Calculated properties

crystal	symmetry	functional	formation energy from the elements [eV/atom]
monoclinic Bi2HfO4Se	Pc	r2SCAN+rVV10	-2.08
tetragonal LaZrSiH	P4/nmm	r²SCAN	-0.73